Computed values

| Compound | Method | Distance to the nearest Ag atom (at the easiest hop's saddle) [Å] | Height above the clean surface's outermost atom (at the easiest hop's saddle) [Å] | Bader charge (at the easiest hop's saddle) [e] | Magnitude of its Hirshfeld spin moment (at the easiest hop's saddle) [μB] |
|---|---|---|---|---|---|
| In_1 on Ag(111) | r2SCAN+rVV10 | 2.81 | 2.33 | 0.40 | 0.00 |